First-principles data

| Crystal | Space group | Case | Method | Result |
|---|---|---|---|---|
| Ni2TaTe2 | Pnma | 2D form, 2 layers | LDA | work function Φ 4.51 eV |
| niobium tetratelluride | C2/c | niobium-site bismuth (BiNb), 1 in 6 | GGA-PBEsol | theoretical energy separation between the highest filled and lowest empty states 0.000 eV |